Simulation summary

Task: estimate the r2SCAN+rVV10 shifted to the HSE06 gap result for C₈H₁₆ (P2₁/c, monoclinic).
Answer: direct absorption onset at α = 1 μm⁻¹ 7.91 eV, calculated energy difference ΔE (absorption onset minus band gap) 0.07 eV, direct absorption onset at α = 10 μm⁻¹ 8.20 eV, direct-transition absorption coefficient α(589 nm) 0.00 per μm and ideal solar conversion efficiency of a 0.5 micron thick PV cell without phonon-assisted absorption 0.0 %

Q: What does r2SCAN+U shifted to the HSE06 gap give for LaCrUO₆ (P3̄1c, trigonal)?
A: The direct absorption onset at α = 1 μm⁻¹ is 3.43 eV, the calculated energy difference ΔE (absorption onset minus band gap) is 0.22 eV, the direct absorption onset at α = 10 μm⁻¹ is 4.05 eV, the direct-transition absorption coefficient α(589 nm) is 0.00 per μm and the ideal solar conversion efficiency of a 0.5 micron thick PV cell without phonon-assisted absorption is 1.5 %.

Task: estimate the r2SCAN shifted to the HSE06 gap result for LiSb₃O₈ (P2₁/c, monoclinic).
Answer: direct absorption onset at α = 1 μm⁻¹ 3.74 eV, calculated energy difference ΔE (absorption onset minus band gap) 0.70 eV, direct absorption onset at α = 10 μm⁻¹ 4.72 eV, direct-transition absorption coefficient α(589 nm) 0.00 per μm and ideal solar conversion efficiency of a 0.5 micron thick PV cell without phonon-assisted absorption 0.6 %

Task: estimate the r2SCAN+U+rVV10 shifted to the HSE06 gap result for Rb₃Mn₂GeCl₉ (P3̄m1, trigonal).
Answer: direct absorption onset at α = 1 μm⁻¹ 4.15 eV, calculated energy difference ΔE (absorption onset minus band gap) 0.36 eV, direct absorption onset at α = 10 μm⁻¹ 4.27 eV, direct-transition absorption coefficient α(589 nm) 0.00 per μm and ideal solar conversion efficiency of a 0.5 micron thick PV cell without phonon-assisted absorption 0.0 %

Q: What does r2SCAN+U shifted to the HSE06 gap give for Mg₁₄CoFeO₁₆ (Pmmm, orthorhombic)?
A: The direct absorption onset at α = 1 μm⁻¹ is 5.15 eV, the calculated energy difference ΔE (absorption onset minus band gap) is 1.83 eV, the direct absorption onset at α = 10 μm⁻¹ is 5.53 eV, the direct-transition absorption coefficient α(589 nm) is 0.00 per μm and the ideal solar conversion efficiency of a 0.5 micron thick PV cell without phonon-assisted absorption is 0.0 %.

Task: estimate the r2SCAN+rVV10 shifted to the HSE06 gap result for SrIBr (C2/m, monoclinic).
Answer: direct absorption onset at α = 1 μm⁻¹ 5.30 eV, calculated energy difference ΔE (absorption onset minus band gap) 0.22 eV, direct absorption onset at α = 10 μm⁻¹ 5.68 eV, direct-transition absorption coefficient α(589 nm) 0.00 per μm and ideal solar conversion efficiency of a 0.5 micron thick PV cell without phonon-assisted absorption 0.0 %

Task: estimate the r2SCAN+rVV10 shifted to the HSE06 gap result for C12H38B4N2O6 (P-1).
Answer: direct absorption onset at α = 1 μm⁻¹ 7.40 eV, calculated energy difference ΔE (absorption onset minus band gap) 0.20 eV, direct absorption onset at α = 10 μm⁻¹ 7.75 eV, direct-transition absorption coefficient α(589 nm) 0.00 per μm and ideal solar conversion efficiency of a 0.5 micron thick PV cell without phonon-assisted absorption 0.0 %

Task: estimate the r2SCAN+rVV10 shifted to the HSE06 gap result for ordered RbI₀.₂₅Br₀.₇₅ (I4/mmm, tetragonal).
Answer: direct absorption onset at α = 1 μm⁻¹ 5.24 eV, calculated energy difference ΔE (absorption onset minus band gap) 0.03 eV, direct absorption onset at α = 10 μm⁻¹ 6.13 eV, direct-transition absorption coefficient α(589 nm) 0.00 per μm and ideal solar conversion efficiency of a 0.5 micron thick PV cell without phonon-assisted absorption 0.0 %